Calculated properties

Calculations on InAlS2 (P3m1) (gap: HSE06, wavelength: 589, thickness: 500) with r2SCAN with spin-orbit coupling, by independent particles and with the shift to HSE06's gap, at long wavelengths yield a static refractive index (independent-particle approximation with spin-orbit coupling) of 2.62 and a long-wavelength birefringence in the independent-particle approximation with spin-orbit coupling of 0.197.